Calculated properties

F-43m InAs with [Cd_In] = 1.1×10²¹ cm⁻³ (6.25% of In sites), ordered doping with neutral centers, lattice parameters constrained to undoped r2SCAN+rVV10 values, excluding spin-orbit coupling / r²SCAN (remark: not checked against measurements) / valence band maximum minus Fermi energy for the pristine crystal with an equal number of holes in the rigid-band picture: 0.282 eV / D(E_F) for rigid bands of the pure host at matched hole density: 6.3e+21 per eV per cm³
Be-substituted InAs (F-43m, 3.12% Be occupancy on the In site, 5.6×10²⁰ cm⁻³), ordered doping with neutral centers, lattice parameters constrained to undoped r2SCAN+rVV10 values, excluding spin-orbit coupling / LAK on r²SCAN geometries (remark: not checked against measurements) / Fermi energy below the valence band edge for jellium doping of the pure host to the same hole density: 0.175 eV
heavily doped Ge (Fd-3m) with Ga substituting for 1.85% of the host atoms (8.1×10²⁰ cm⁻³), neutral dopants on a regular lattice, r2SCAN cell of the dopant-free crystal, SOC off, L valley used for the CBM / r²SCAN (remark: not checked against measurements) / Fermi energy below the valence band edge for jellium doping of the pure host to the same hole density: 0.363 eV
4H-SiC (space group P6₃mc) in which Ga replaces 2.08% of the Si atoms (1.0×10²¹ cm⁻³), ordered array of neutral impurities on hexagonal (h) sites, 4 nearest-neighbor C, pure host's r2SCAN lattice, local symmetry 3m, spin-orbit coupling neglected / TASK on r²SCAN geometries (remark: not checked against measurements; another form is close in energy, and other methods may prefer it) / valence band maximum minus Fermi energy for the pristine crystal with an equal number of holes in the rigid-band picture: 0.168 eV / D(E_F) for rigid bands of the pure host at matched hole density: 9e+21 per eV per cm³
Mg-substituted InAs (F-43m, 1.56% Mg occupancy on the In site, 2.8×10²⁰ cm⁻³), ordered doping with neutral centers, lattice parameters constrained to undoped r2SCAN+rVV10 values, excluding spin-orbit coupling / r²SCAN (remark: not checked against measurements) / Fermi energy below the valence band edge for jellium doping of the pure host to the same hole density: 0.115 eV
GaAs (F-43m) with C on 6.25% of the As sites (1.4×10²¹ cm⁻³), periodic array of neutral dopants, at the undoped r2SCAN lattice, no spin-orbit coupling / LAK on r²SCAN geometries (remark: not checked against measurements) / valence band maximum minus Fermi energy for the pristine crystal with an equal number of holes in the rigid-band picture: 0.342 eV / D(E_F) for rigid bands of the pure host at matched hole density: 6.5e+21 per eV per cm³
SiGe (F-43m) with Ga on 0.926% of the Ge sites (2.2×10²⁰ cm⁻³), ordered alloy, periodic array of neutral dopants, at the undoped r2SCAN lattice, no spin-orbit coupling / r²SCAN (remark: not checked against measurements) / Fermi energy below the valence band edge for jellium doping of the pure host to the same hole density: 0.137 eV
B-substituted SiGe (F-43m, 3.12% B occupancy on the Ge site, 7.3×10²⁰ cm⁻³), ordered alloy supercell, periodic charge-neutral doping, pristine r2SCAN lattice constants, SOC not included / HSE06 on r²SCAN geometries (remark: not checked against measurements) / Fermi energy below the valence band edge for jellium doping of the pure host to the same hole density: 0.295 eV
Si-substituted GaAs (F-43m, 3.12% Si occupancy on the As site, 6.9×10²⁰ cm⁻³), periodic neutral impurities, r2SCAN lattice of the undoped host, spin-orbit coupling neglected / HSE06 on r²SCAN geometries (remark: not checked against measurements) / penetration of the Fermi level into the valence band: 0.224 eV / ε_c − ε_F: 1.492 eV
Be-substituted InP (F-43m, 3.12% Be occupancy on the In site, 6.1×10²⁰ cm⁻³), ordered doping with neutral centers, lattice parameters constrained to undoped r2SCAN+rVV10 values, excluding spin-orbit coupling / r²SCAN (remark: not checked against measurements) / penetration of the Fermi level into the valence band: 0.168 eV / ε_c − ε_F: 1.256 eV
2H-WSe2:V (P63/mmc, [V] = 5.0×10²⁰ cm⁻³, 3.12% of W sites), layered bulk, periodic dopants (q = 0), undoped r2SCAN+rVV10 cell, w/o SOC / r²SCAN on r²SCAN+rVV10 geometries (remark: not checked against measurements) / valence band maximum minus Fermi energy for the pristine crystal with an equal number of holes in the rigid-band picture: 0.258 eV / D(E_F) for rigid bands of the pure host at matched hole density: 4.2e+21 per eV per cm³
2H-MoS2:P (P63/mmc, [P] = 3.7×10²⁰ cm⁻³, 1% of S sites), layered bulk, periodic dopants (q = 0), undoped r2SCAN+rVV10 cell, w/o SOC / r²SCAN on r²SCAN+rVV10 geometries (remark: not checked against measurements) / Fermi energy below the valence band edge for jellium doping of the pure host to the same hole density: 0.240 eV
SiGe (F-43m) with Al on 6.25% of the Si sites (1.5×10²¹ cm⁻³), ordered alloy, periodic array of neutral dopants, at the undoped r2SCAN lattice, no spin-orbit coupling / r²SCAN (remark: not checked against measurements) / penetration of the Fermi level into the valence band: 0.415 eV / ε_c − ε_F: 1.122 eV
InAs (F-43m) with C on 3.12% of the As sites (5.6×10²⁰ cm⁻³), periodic array of neutral dopants, at the undoped r2SCAN+rVV10 lattice, no spin-orbit coupling / r²SCAN (remark: not checked against measurements) / Fermi energy below the valence band edge for jellium doping of the pure host to the same hole density: 0.181 eV
Mg-substituted InAs (F-43m, 3.12% Mg occupancy on the In site, 5.6×10²⁰ cm⁻³), ordered doping with neutral centers, lattice parameters constrained to undoped r2SCAN+rVV10 values, excluding spin-orbit coupling / r²SCAN (remark: not checked against measurements) / valence band maximum minus Fermi energy for the pristine crystal with an equal number of holes in the rigid-band picture: 0.182 eV / D(E_F) for rigid bands of the pure host at matched hole density: 4.7e+21 per eV per cm³
2H-WS2 (P63/mmc) with Nb on 3.12% of the W sites (5.7×10²⁰ cm⁻³), bulk layered crystal, periodic array of neutral dopants, at the undoped r2SCAN+rVV10 lattice, no spin-orbit coupling / TASK on r²SCAN+rVV10 geometries (remark: not checked against measurements) / penetration of the Fermi level into the valence band: 0.339 eV / ε_c − ε_F: 1.668 eV
heavily doped Ge (Fd-3m) with Ga substituting for 1.56% of the host atoms (6.8×10²⁰ cm⁻³), neutral dopants on a regular lattice, r2SCAN cell of the dopant-free crystal, SOC off, L valley used for the CBM / LAK on r²SCAN geometries (remark: not checked against measurements) / Fermi energy below the valence band edge for jellium doping of the pure host to the same hole density: 0.321 eV
boron-doped 4H-SiC (P6_3mc) with [B_Si] = 7.6×10²⁰ cm⁻³ (1.56% of that sublattice), ordered array of neutral impurities on hexagonal (h) sites, 4 nearest-neighbor C, pure host's r2SCAN lattice, local symmetry 3m, spin-orbit coupling neglected / r²SCAN (remark: not checked against measurements; another form is close in energy, and other methods may prefer it) / valence band maximum minus Fermi energy for the pristine crystal with an equal number of holes in the rigid-band picture: 0.135 eV / D(E_F) for rigid bands of the pure host at matched hole density: 8.5e+21 per eV per cm³
2H-WS2:Ta (P63/mmc, [Ta] = 7.7×10²⁰ cm⁻³, 4.17% of W sites), layered bulk, periodic dopants (q = 0), undoped r2SCAN+rVV10 cell, w/o SOC / LAK on r²SCAN+rVV10 geometries (remark: not checked against measurements) / valence band maximum minus Fermi energy for the pristine crystal with an equal number of holes in the rigid-band picture: 0.437 eV / D(E_F) for rigid bands of the pure host at matched hole density: 3e+21 per eV per cm³
C-substituted InAs (F-43m, 3.7% C occupancy on the As site, 6.6×10²⁰ cm⁻³), ordered doping with neutral centers, lattice parameters constrained to undoped r2SCAN+rVV10 values, excluding spin-orbit coupling / LAK on r²SCAN geometries (remark: not checked against measurements) / Fermi energy below the valence band edge for jellium doping of the pure host to the same hole density: 0.195 eV
4H-SiC (space group P6₃mc) in which B replaces 2.78% of the Si atoms (1.3×10²¹ cm⁻³), ordered array of neutral impurities on hexagonal (h) sites, 4 nearest-neighbor C, pure host's r2SCAN lattice, local symmetry 3m, spin-orbit coupling neglected / r²SCAN (remark: not checked against measurements; another form is close in energy, and other methods may prefer it) / valence band maximum minus Fermi energy for the pristine crystal with an equal number of holes in the rigid-band picture: 0.197 eV / D(E_F) for rigid bands of the pure host at matched hole density: 1e+22 per eV per cm³
Mg-doped GaN (P63mc, 6.25% of Ga sites substituted, 2.7×10²¹ cm⁻³), periodic neutral impurities, r2SCAN lattice of the undoped host, spin-orbit coupling neglected / HSE06 on r²SCAN geometries (remark: not checked against measurements) / valence band maximum minus Fermi energy for the pristine crystal with an equal number of holes in the rigid-band picture: 0.280 eV / D(E_F) for rigid bands of the pure host at matched hole density: 1.5e+22 per eV per cm³
heavily doped Ge (Fd-3m) with Al substituting for 1.56% of the host atoms (6.8×10²⁰ cm⁻³), neutral dopants on a regular lattice, r2SCAN cell of the dopant-free crystal, SOC off, L valley used for the CBM / TASK on r²SCAN geometries (remark: not checked against measurements) / valence band maximum minus Fermi energy for the pristine crystal with an equal number of holes in the rigid-band picture: 0.361 eV / D(E_F) for rigid bands of the pure host at matched hole density: 3.1e+21 per eV per cm³
heavily doped Ge (Fd-3m) with B substituting for 0.781% of the host atoms (3.4×10²⁰ cm⁻³), neutral dopants on a regular lattice, r2SCAN cell of the dopant-free crystal, SOC off, L valley used for the CBM / r²SCAN (remark: not checked against measurements) / penetration of the Fermi level into the valence band: 0.212 eV / ε_c − ε_F: 0.645 eV
F-43m 3C-SiC with 1.56% Al occupancy of the Si site (7.6×10²⁰ cm⁻³), periodic neutral impurities, r2SCAN lattice of the undoped host, spin-orbit coupling neglected / LAK on r²SCAN geometries (remark: not checked against measurements) / penetration of the Fermi level into the valence band: 0.089 eV / ε_c − ε_F: 2.188 eV
2H-WSe2:Nb (P63/mmc, [Nb] = 5.0×10²⁰ cm⁻³, 3.12% of W sites), layered bulk, periodic dopants (q = 0), undoped r2SCAN+rVV10 cell, w/o SOC / LAK on r²SCAN+rVV10 geometries (remark: not checked against measurements) / valence band maximum minus Fermi energy for the pristine crystal with an equal number of holes in the rigid-band picture: 0.264 eV / D(E_F) for rigid bands of the pure host at matched hole density: 4.2e+21 per eV per cm³
SiGe (F-43m) with Tl on 3.12% of the Si sites (7.3×10²⁰ cm⁻³), ordered alloy, periodic array of neutral dopants, at the undoped r2SCAN lattice, no spin-orbit coupling / r²SCAN (remark: not checked against measurements) / Fermi energy below the valence band edge for jellium doping of the pure host to the same hole density: 0.295 eV
GaN (space group P63mc) with 2.08% Mg occupancy of the Ga sites (9.2×10²⁰ Mg atoms per cm³), periodic neutral impurities, r2SCAN lattice of the undoped host, spin-orbit coupling neglected / TASK on r²SCAN geometries (remark: not checked against measurements) / valence band maximum minus Fermi energy for the pristine crystal with an equal number of holes in the rigid-band picture: 0.136 eV / D(E_F) for rigid bands of the pure host at matched hole density: 1.1e+22 per eV per cm³
GaN (P63mc) with Be on 2.78% of the Ga sites (1.2×10²¹ cm⁻³), periodic array of neutral dopants, at the undoped r2SCAN lattice, no spin-orbit coupling / TASK on r²SCAN geometries (remark: not checked against measurements) / Fermi energy below the valence band edge for jellium doping of the pure host to the same hole density: 0.163 eV
Si3Ge (P-4m2) with B on 3.12% of the Ge sites (3.8×10²⁰ cm⁻³), ordered alloy, periodic array of neutral dopants, at the undoped r2SCAN lattice, no spin-orbit coupling / r²SCAN (remark: not checked against measurements) / valence band maximum minus Fermi energy for the pristine crystal with an equal number of holes in the rigid-band picture: 0.187 eV / D(E_F) for rigid bands of the pure host at matched hole density: 3.4e+21 per eV per cm³
GaN (space group P63mc) with 2.08% Cd occupancy of the Ga sites (9.2×10²⁰ Cd atoms per cm³), periodic neutral impurities, r2SCAN lattice of the undoped host, spin-orbit coupling neglected / TASK on r²SCAN geometries (remark: not checked against measurements) / valence band maximum minus Fermi energy for the pristine crystal with an equal number of holes in the rigid-band picture: 0.136 eV / D(E_F) for rigid bands of the pure host at matched hole density: 1.1e+22 per eV per cm³
GaN (space group P63mc) with 2.08% Be occupancy of the Ga sites (9.2×10²⁰ Be atoms per cm³), periodic neutral impurities, r2SCAN lattice of the undoped host, spin-orbit coupling neglected / LAK on r²SCAN geometries (remark: not checked against measurements) / penetration of the Fermi level into the valence band: 0.127 eV / ε_c − ε_F: 2.829 eV